Compound & Symmetry & System & Method & Remark & ⁶⁹Ga isotropic hyperfine coupling [MHz] & Ga-69 dipolar hyperfine constant A$_{dip}$ (A∥ = A$_{iso}$ + 2A_dip) [MHz] \\
\hline
wurtzite GaN & P63mc & Ir on Ga's site, charge +1, spin 1/2, about Cs symmetry, nucleus: Ga with 4 N at 1.94 to 1.98 Å, 3.26 Å from the atom with the most spin, mean of 2 alike & PBEsol on HSE06 geometries & the isotropic part lacks core polarization & 46.4 & 3.08 \\